DFT results

WC-type molybdenum monophosphide by DFT-PBEsol -> lattice constant a 3.208 Å, lattice constant c 3.171 Å, density 7.458 g/cm³, mean distance to the nearest neighbour 2.438 Å, shortest distance from P to its first shell of neighbours 2.438 Å, longest distance from P to its first shell of neighbours 2.438 Å; vs experimental value: a = 3.23, c = 3.2 Å (WC type), density = 7.34 g/cm³ (hexagonal, 298 K)